Calculated properties

| compound | space group | case | method | result |
|---|---|---|---|---|
| Sr2SbCoO5 | Ima2 | - | PBE+U | a-axis length 15.40 Å; lattice constant b 6.114 Å; c lattice constant 5.877 Å |
| Pb5SnS4Se2 | C2/m | +1.5% uniaxial strain along [010] | PBE | average volume per atom 27.9 Å3/atom |
| Pb4SSe3 | P4/mmm | - | HSE06 | calculated electronic band gap 0.61 eV |
| Hf3NbO8 | P-4m2 | - | PBEsol | E_form -3.30 eV per atom |